Formula	Space group	Method	Result
tetragonal TiCaN2	I-42d	r²SCAN+rVV10	density 3.41 g/cm³; energy above competing phases 89 meV/atom; cohesive energy 5.79 eV/atom
Rb2FeAuF6	I4/m	r²SCAN+U	volume 17.7 Å³/atom